Calculated properties

O20 Sn3 Ti7 (Cmmm); r2SCAN with spin–orbit coupling; relaxation-time-normalized electrical conductivity of the undoped crystal at 900 K: 1.1e-05 ×10¹⁸ per Ω m s
Cu1 La1 Mg2 S4 (Cmcm); HSE06 with spin–orbit coupling; relaxation-time-normalized electrical conductivity of the undoped crystal at 900 K: 1.6e-05 ×10¹⁸ per Ω m s
CdZn4Se5 (R3m); r2SCAN with spin–orbit coupling; relaxation-time-normalized electrical conductivity of the undoped crystal at 600 K: 1.3e-05 ×10¹⁸ per Ω m s
paraelectric antimony sulfoiodide; HSE06 with spin–orbit coupling; relaxation-time-normalized electrical conductivity of the undoped crystal at 900 K: 5.7e-05 ×10¹⁸ per Ω m s
Ba4 Sr1 Te5 (R-3m); HSE06 with spin–orbit coupling; intrinsic σ/τ along c at 900 K: 2.6e-05 ×10¹⁸ per Ω m s